First-principles data

Within GW (G0W0 from PBE), NbS$_2$Cl$_2$ (C2/m, no. 12) is found to have a computed energy gap of 2.58 eV. In the lab, NbS2Cl2 (C2/m) shows a band gap of 1.89 eV (single crystal, 298 K, indirect, optical absorption). Within PET-OMAD-S (machine-learned potential), bismuth antimonide (F-43m, no. 216) is found to have a mean atomic volume of 43.2 Å³ per atom. CsRbW4N12 (F-43m) was studied in DFT (LDA) (remark: doubtful: it includes the strain energy of another functional's geometry), where its E$_f$ equals 0.29 eV per atom. ordered Hf$_{0.25}$Zr$_{0.25}$Ti$_{0.5}$Se$_2$ (Pmm2, no. 25) (under biaxial strain of -2% in the (001) plane) was studied in DFT (PBEsol) (remark: doubtful: the average over energy may be far from the value at the Fermi level itself, and can even change the other way), where its density of states within about 0.4 eV of the Fermi energy equals 0.355 states/eV per atom.